With SOGGA, we obtain for Ag$_8$Au$_3$Cu (space group C2/m, No. 12) an E$_{form}$ of -0.02 eV/atom.
With PET-MAD-S 1.6 (machine-learned potential), we obtain for Sc$_4$BS$_3$ (space group Cmmm, No. 65) an E$_{form}$ of -1.80 eV/atom.
With r²SCAN, we obtain for AuNbTi (space group P4/nmm, No. 129) an E$_{form}$ of -0.32 eV/atom.
With r²SCAN, we obtain for Cd7Sn (space group Fm-3m) an E$_{form}$ of 0.06 eV/atom.
Calculations on GaAu$_2$Ti$_3$ (space group P4/mmm, No. 123) with LDA yield an E$_{form}$ of -0.48 eV/atom.
Calculations on PtBaF (space group R$\bar{3}$m, No. 166) with r2SCAN+rVV10 (remark: doubtful: it includes the strain energy of another functional's geometry) yield an E$_{form}$ of -2.47 eV/atom.
Calculations on Cd2SnGeBr8 (space group P-1) with r2SCAN+SOC (remark: doubtful: it includes the strain energy of another functional's geometry) yield an E$_{form}$ of -0.97 eV/atom.
With LDA, we obtain for AgAcOSe (space group P4/nmm, No. 129) an E$_{form}$ of -2.16 eV/atom.
With PBEsol+D3(BJ), we obtain for CuLa$_2$Si (space group Amm2, No. 38) an E$_{form}$ of -0.46 eV/atom.
With AM05, we obtain for RuTi$_5$ (space group Cmmm, No. 65) (remark: doubtful: it includes the strain energy of another functional's geometry) an E$_{form}$ of -0.24 eV/atom.
Calculations on Ag$_8$BC$_3$ (space group Pm$\bar{3}$m, No. 221) with r²SCAN yield an E$_{form}$ of 1.32 eV/atom.
With HSE, we obtain for HgBe$_3$S$_2$Se$_2$ (space group Fmm2, No. 42) an E$_{form}$ of -0.80 eV/atom.
Calculations on SnRu$_4$N$_2$O (space group P$\bar{6}$m2, No. 187) with OFR2 yield an E$_{form}$ of 0.20 eV/atom.
Calculations on Ga$_2$In$_3$Sb$_3$Te$_3$ (space group Pmm2, No. 25) with r²SCAN yield an E$_{form}$ of -0.31 eV/atom.
With GGA-PBEsol, we obtain for Hg2SiGePAs3 (space group P1) an E$_{form}$ of 0.00 eV/atom.
Calculations on Al$_4$NPAs$_2$ (space group P$\bar{4}$m2, No. 115) with PET-OMAD-S (machine-learned potential) yield an E$_{form}$ of -0.51 eV/atom.
Calculations on Ba2IrH5 (space group I4mm) with r²SCAN yield an E$_{form}$ of -0.67 eV/atom.
With GGA-PBEsol, we obtain for Zn$_2$Pb$_2$S$_3$Te (space group P3m1, No. 156) an E$_{form}$ of -0.42 eV/atom.
Calculations on Sc$_3$In$_2$YO$_6$ (space group C2/m, No. 12) with r²SCAN yield an E$_{form}$ of -2.28 eV/atom.
Calculations on AuV$_2$Ti (space group F$\bar{4}$3m, No. 216) with SevenNet-0 (machine-learned potential) yield an E$_{form}$ of -0.12 eV/atom.
With AM05, we obtain for SnPtBaGe$_2$ (space group I4mm, No. 107) an E$_{form}$ of -0.67 eV/atom.
Calculations on HfSb$_2$ (hafnium diantimonide) (space group I4/mcm, No. 140) with HSE yield an E$_{form}$ of -0.51 eV/atom.
Calculations on KRbCs$_2$F$_4$ (space group P2/m, No. 10) with PET-MAD-S 1.6+D3(BJ) (machine-learned potential) yield an E$_{form}$ of -2.94 eV/atom.
Calculations on K$_5$H$_4$F (space group C2/m, No. 12) with GGA-PBEsol yield an E$_{form}$ of -0.72 eV/atom.
With GGA-PBEsol, we obtain for Al$_2$InAg$_3$Se$_6$ (space group I$\bar{4}$, No. 82) an E$_{form}$ of -0.50 eV/atom.
With PET-OMat-S (machine-learned potential), we obtain for Ni$_4$W (space group I4/m, No. 87) an E$_{form}$ of -0.11 eV/atom.
Calculations on CuAu$_4$Si (space group Cmmm, No. 65) with optB86b-vdW (remark: doubtful: it includes the strain energy of another functional's geometry) yield an E$_{form}$ of 0.03 eV/atom.
Calculations on MgNaP (space group P4/nmm, No. 129) with r²SCAN yield an E$_{form}$ of -0.77 eV/atom.
With PET-OMat-S (machine-learned potential), we obtain for RuVSi (space group I4mm, No. 107) an E$_{form}$ of -0.47 eV/atom.
Calculations on SnSi$_6$C$_2$Ge$_5$ (space group R3m, No. 160) with GGA-PBEsol yield an E$_{form}$ of 0.27 eV/atom.
With r²SCAN, we obtain for Mg2MnHgTe4 (space group P3m1) (remark: not the ground state) an E$_{form}$ of -0.72 eV/atom.
With r²SCAN, we obtain for Ba3PtO4 (space group I4/mmm) an E$_{form}$ of -2.33 eV/atom.